the reaction MoO2F2* + Si* → MoO2F* + SiF* on Mo(110) precovered with 10.7 Si per nm², 1.12 nm² cell; rev-vdW-DF2 (remark: the surface itself rearranges); TS Mo···F distance (bond cleavage): 2.01 Å; F-Si separation at the saddle point for the nascent bond: 2.30 Å; magnitude of the TS imaginary frequency with the slab atoms held fixed: 114 cm-1; net adsorbate charge at the transition state from Bader analysis: -1.86 e; ZPE correction to E_a,fwd: -0.01 eV